First-principles data

## Li2AgIn [F-43m]
PET-OMat-S (machine-learned potential) results
enthalpy of formation: -0.31 eV/atom

## triiodoborane [P63/m, No. 176]
TASK results
calculated Eg: 3.76 eV

## Zr3VN [C2/m, No. 12]
PBEsol+DMFT results
calculated Eg: 0.00 eV

## Nb8AlCo3Mo4 [Pm-3m, No. 221]
MACE-MPA-0 (machine-learned potential) results
compression modulus: 205 GPa

## SbPbF7 [P-1], at 1 GPa
optB88-vdW results
calculated Eg: 3.84 eV

## Ag2CdSnSe2Te2 [Fmm2, No. 42]
GGA-PBEsol results
volume per atom: 29.9 Å3/atom

## RhCo4 [I4/m, No. 87]
rVV10+SOC results
magnetic moment per atom: 1.48 μB/atom

## HfNi3Si4 [Pm, No. 6], -1.5% isotropic strain within the (010) plane
HSE06 results
calculated Eg: 0.00 eV

## Mg4Ge3Se5Te2 [R3m]
SevenNet-l3i5 (machine-learned potential) results
wavenumber of the lowest-lying optical phonon at the Brillouin zone centre (negative if imaginary): -43.74 cm^-1

## NiPd8In5 [Amm2, No. 38]
r²SCAN results
average DOS within approximately ±0.4 eV of the Fermi level: 0.427 states/eV per atom

## LaPbBi2 [P4/mmm, No. 123]
GGA-PBEsol results
compression modulus: 57 GPa

## CeIr2P2 [I4/mmm, No. 139], using the CeNi2P2 cell parameters
GGA-PBEsol results
remark: doubtful
average DOS within approximately ±0.2 eV of the Fermi level: 0.663 states/eV per atom

## Ba2SrRuS6 [I4/m, No. 87]
BEEF-vdW results
remark: doubtful: the average over energy may be far from the value at the Fermi level itself, and can even change the other way
average DOS within approximately ±0.2 eV of the Fermi level: 0.544 states/eV per atom

## RuNiAl [Cmcm, No. 63]
MACE-MPA-0 (machine-learned potential) results
wavenumber of the lowest-lying optical phonon at the Brillouin zone centre (negative if imaginary): 78.31 cm^-1

## CdBe2HgTe4 [I-42m, No. 121]
DD-RSH-CAM results
calculated direct gap Eg,dir: 2.006 eV

## C4H6AuF6N2P [Pa-3, No. 205], +2% uniaxial deformation along [110], cell otherwise fixed
rVV10 results
remark: doubtful: the cells may differ in a second way, such as a distortion that only some of them made, so their differences needn't come from the stated change
directionally averaged hole effective mass (harmonic mean): 7.274 m_e
total energy per atom referenced to zero strain: -0.031 meV atom⁻¹